Compound  Case  Method  Remark  Initial-state contribution to the Ga 1s binding energy shift from the average over Ga atoms in the defect-free film [eV]  Initial-state contribution to the Ga 1s binding energy shift, referenced to the same atom with no defect present [eV]
amorphous InGaZnO4  Ga atom (bonded to 4 O; 3.35 Å from the defect) at an O vacancy holding one H (charge -1; as H on metal; the missing O was bonded to 1 Ga and 3 Zn; nearest metals Zn at 1.8 Å, Zn at 1.9 Å, Zn at 2.0 Å, Ga at 3.0 Å and In at 3.3 Å)  r2SCAN  not checked against measurements; a learned potential made the glass; it may ionize in a larger cell; metals trap two of the electrons, and in HSE06 such forms are almost never as stable as charge +1; without the cell's charged background, about 0.2 eV higher per unit of positive charge; with the core hole its sign may differ  -0.22  -0.13